crystal; space group; system; theory; result
Na2GeBr2Cl2; Cmmm; -; HISS; "transverse elastic wave velocity in the polycrystal 1.788 km/s; θ_D from elastic constants 196.6 K"
SnSi₃; P-4m2, tetragonal; ε_[100] = +3%, uniaxial; LMBJ; computed smallest direct gap 0.693 eV